When CrCu2Br6 (R-3) is calculated with PBEsol, the electronic density of states near the Fermi level (within about 0.2 eV) is 0.786 states/eV per atom, the spin polarization near EF is -99.10 % and the highest spin magnetic moment among all atomic sites is 3.290 μ_B.

We ran WC on Al3CuRu2 (P4/mmm) and found that its electronic density of states near the Fermi level (within about 0.2 eV) is 0.359 states/eV per atom.

We ran PBEsol on AuNiTa2 (P4mm) and found that its electronic density of states near the Fermi level (within about 0.2 eV) is 0.664 states/eV per atom, its average Fermi velocity is 2.892 10⁵ m/s, its isotropically averaged Drude plasma energy is 3.464 eV, its intraband plasma energy for polarisation parallel to the basal plane is 3.915 eV, its Drude plasma energy ħω_p along the c axis is 2.309 eV and its direction-averaged ρλ is 15.37 10⁻¹⁶ Ω m².

We ran HSE06 on LaRuIrGa2 (I-4m2) and found that its electronic density of states near the Fermi level (within about 0.2 eV) is 0.248 states/eV per atom, its isotropic shear modulus μ (Hill approximation) is 46.18 GPa, its Hill-averaged Young's modulus is 122.8 GPa, its elastic modulus C11 is 218.3 GPa, its elastic modulus C12 is 87.52 GPa and its elastic modulus C13 is 77.51 GPa.